First-principles data

| formula | space group | system | functional | remark | result |
|---|---|---|---|---|---|
| amorphous 2:1:3 indium-gallium-zinc oxide | - | Zn atom (neighbours O at 1.91, 1.94, 2.00 and 2.03 Å; nearest metal Ga at 2.90 Å; 2.27 Å from the defect) at an O vacancy (charge +2; the missing O was bonded to 1 In and 2 Zn; nearest metals Zn at 2.2 Å, Zn at 2.3 Å, In at 2.4 Å, Zn at 3.1 Å and In at 3.1 Å) | HSE06 ΔSCF on r²SCAN geometries | not checked against measurements; a learned potential made the glass; without the cell's charged background, about 0.2 eV higher per unit of positive charge | Zn 2p core-level binding energy shift relative to the Zn average in the defect-free film 0.15 eV |
| ordered In0.125Al0.875N | Cm, #8 | Fe-for-Al substitution (FeAl), ordered-alloy cell, site 2a, N coordination number 4, mean interatomic distance to these N atoms 1.91 Å | HSE06 | less sure for a partly filled d or f shell; the host's gap may be too narrow; this method missed its lab check | transition level ε(1+/0) measured from the VBM 0.31 eV; transition level ε(1+/0) measured down from the CBM 4.24 eV; transition level ε(0/1-) measured from the VBM 2.97 eV; transition level ε(0/1-) measured down from the CBM 1.58 eV |
| aqueous cleavage of the Si-O bond of Si(OSiH3)2(SiH3)-OSiH3 (a cluster model of silicon's native oxide) by HF2⁻ | - | associative pathway, 3 additional explicit waters, etchant concentration 1 mol/L | r²SCAN-D4/SMD//B3LYP-D4 | this method missed its lab check | ΔG of the reactant complex vs. separated reactants (25 °C) 31.8 kJ mol⁻¹; G(TS1) − G(separated reactants) for Si–F formation at 25 °C 41.0 kJ mol⁻¹; ΔG of the adduct intermediate with respect to the separate reactants at 25 °C 33.5 kJ mol⁻¹; ΔG(separated reactants → TS2) for Si–O bond cleavage with transfer of hydrogen at 25 °C 51.6 kJ mol⁻¹; free energy of the product complex with respect to the isolated reactants at 25 °C 6.4 kJ mol⁻¹ |
| HCHO adsorbed on Ru(10-11) | - | - | rev-vdW-DF2 | - | shortest C-Ru distance (adsorbate C, surface Ru) 2.14 Å; shortest H-Ru distance (adsorbate H, surface Ru) 1.91 Å; shortest O-Ru distance (adsorbate O, surface Ru) 2.09 Å; longest C–H bond in the adsorbed species 1.19 Å; d(C–O) in the adsorbate 1.41 Å |
| isolated neutral Be–Rh atom pair | - | b = 0 trajectory on the lowest electronic state found, as a function of relative translational energy | scalar-relativistic PBE0 | not checked against measurements | distance of closest approach at 1 eV 1.422 Å; distance of closest approach at 3 eV 1.343 Å; distance of closest approach at 10 eV 1.180 Å; distance of closest approach at 30 eV 0.979 Å; distance of closest approach at 100 eV 0.751 Å; distance of closest approach at 300 eV 0.544 Å |
| 4-layer stack of BN in Ab Bc Ab Bc stacking | - | stacking order: bottom → top, anions: uppercase | LDA | not checked against measurements | valence band edge referenced to the upper vacuum level -5.984 eV; CB edge position vs. top vacuum level -1.784 eV |
| beta-Ga2O3 | C2/m | interstitial N, charge +3, atom: Ga with 5 O at 1.89 to 2.04 Å, 4.1 Å from the defect | HSE06 ΔSCF on r²SCAN geometries | such values missed their lab check, which had only other elements; metastable, as the same atoms form a lower defect | Ga 2p XPS chemical shift vs. the equivalent site in the defect-free crystal 1.32 eV; Ga 2p XPS chemical shift vs. the mean of all gallium sites in the defect-free crystal 1.28 eV |
| amorphous-phase Al2O3 | - | one Kr atom, at rest in the lowest-energy site of one cell, centered 2.48 Å from the nearest atom of the pristine glass, shortest contact Kr–O 2.71 Å | r²SCAN+rVV10 | a learned potential made the glass | atoms-in-molecules (AIM) charge on krypton -0.01 e; greatest distance moved by any atom of the glass 0.29 Å; host strain energy 0.32 eV |